Simulation summary

compound	system	method	remark	result
α-cristobalite SiO2(101) with 4.9 Si-H per nm²	etch step (*O)3SiH + HCl(g) → (*O)3SiCl + H2(g) (HCl replacing H), 1.63 nm² cell	HSE06-D3(BJ)//r2SCAN+rVV10	not checked against measurements	E<sub>ads</sub> of the reactant (negative if bound) -0.26 eV; E(separated products) − E(separated reactants) -0.90 eV; energy of reaction from infinitely separated reactants to surface-bound products prior to desorption -0.98 eV; E<sub>des</sub> of the gaseous product 0.08 eV
otherwise hydrogen-covered, 2×1-reconstructed (001) surface of silicon	reaction B(CH3)3(g) → B(CH3)2* + CH3* (dissociative adsorption) at the two atoms of one dimer (bare Si and bare Si), 2.36 nm² cell	RPBE//r2SCAN+rVV10	not checked against measurements	E<sub>ads</sub> before reaction (negative = bound) 0.26 eV; energy of reaction from isolated reactants to product -1.36 eV
bilayer-stepped 4H-SiC(000-1), otherwise H-saturated	reaction NH3(g) → NH2* + H* (dissociative adsorption; NH2 goes to the Si atom and H to the C atom) at an atom of a step's edge and a top atom bonded to it (bare Si and bare C), 2.62 nm² cell	HSE06-D3(BJ)//r2SCAN+rVV10	not checked against measurements	reactant adsorption energy (negative if bound) -1.50 eV; energy of the product relative to the separated reactants -3.35 eV
β-Si<sub>3</sub>N<sub>4</sub>(0001), surface coverage 6.0 NH<sub>2</sub> nm⁻² and 6.0 NH nm⁻²	reaction N-BCl2* + N2H4 → N-BCl(NHNH2)* + HCl (co-reactant's ligand exchange; following N-H* + BCl3 → N-BCl2* + HCl; the grafted B is bonded to one NH of the surface), 1.50 nm² cell	ωB97M-V//r2SCAN+rVV10	not checked against measurements	reactant adsorption energy (negative if bound) -1.12 eV; energy of reaction between isolated reactants and isolated products -0.32 eV; E<sub>rxn</sub> with the gaseous product still adsorbed, relative to the separated reactants -0.57 eV; desorption energy of the volatile product 0.25 eV
clean Ge(3 ML)/Si(001)-(2×1)	reaction SiH2Cl2(g) → SiH2Cl* + Cl* (dissociative adsorption; the two halves go to facing atoms of two dimer rows) at whichever two nearby dimer atoms give the lowest path (bare Ge and bare Ge), 2.36 nm² cell	r2SCAN+rVV10	not checked against measurements	reactant adsorption energy (negative if bound) -0.46 eV; energy of the product relative to the separated reactants -1.13 eV
wurtzite-type ZnO(10-10), clean surface	ligand transfer O* + SOCl2 → O-SOCl* + Cl*, which hands Cl to a top Zn atom (originally bonded to 3 O), 1.34 nm² cell	rev-vdW-DF2//r2SCAN+rVV10	not checked against measurements	reactant adsorption energy before reaction (negative means binding) -0.88 eV; E(product) − E(separated reactants) -2.55 eV; energy of reaction at the most stable site found, referenced to the separated reactants -2.68 eV
hydroxylated α-Al<sub>2</sub>O<sub>3</sub>(0001) with 15.3 bridging OH/nm²	reaction O-H* + SiMe3(OMe) → O-SiMe3* + MeOH (first ligand exchange), 1.37 nm² cell	RPBE//r2SCAN+rVV10	not checked against measurements	reactant adsorption energy (negative if bound) 0.20 eV; energy of reaction between isolated reactants and isolated products 2.19 eV; energy of the separated products relative to the separated reactants, at the best site found 0.81 eV; E<sub>rxn</sub> with the gaseous product still adsorbed, relative to the separated reactants 2.17 eV; desorption energy of the volatile product 0.02 eV
unmodified (001) face of monoclinic-phase HfO<sub>2</sub>	etch step CH2F2(g) → CH2F (on 1 Hf and 1 O) + F (on 2 Hf) (CH2F2 breaking its C-F bond), 1.06 nm² cell	ωB97M-V//r2SCAN+rVV10	not checked against measurements; the surface is metastable, as it has a lower form	reactant adsorption energy before reaction (negative means binding) -0.82 eV; E(product) − E(separated reactants) -3.50 eV
H-covered Ge(110)	reaction PH3(g) + H* → PH2* + H2(g) (exchange with a surface group; the two bonds swap partners) at a surface Ge atom, 1.36 nm² cell	ωB97M-V//r2SCAN+rVV10 with a CCSD(T) cluster correction	not checked against measurements	reactant adsorption energy (negative if bound) -0.17 eV; energy of reaction between isolated reactants and isolated products -0.28 eV; E<sub>rxn</sub> with the gaseous product still adsorbed, relative to the separated reactants -0.33 eV; desorption energy of the volatile product 0.05 eV